Simulation summary

Formula & System & Method & Remark & Result \\
\hline
clean molybdenum (110) surface & ordered monolayer of the alkyne C6H10 (R-C≡CH → RCC* + ½ H2, R = butyl), molecular coverage 3.58 nm⁻², 1 per periodic cell & rev-vdW-DF2 & this kind of calculation missed its lab check; such tilts were far too large & off-normal tilt of the molecular chains 49 degrees \\
an adatom of Br on free-standing monolayer 2H-MoS2 & - & dielectric-dependent range-separated hybrid r²SCAN & - & stable charge state at midgap Fermi level 0.00 e; q$_{max}$ (stable charge states) 1 e; minimum stable charge state -1 e \\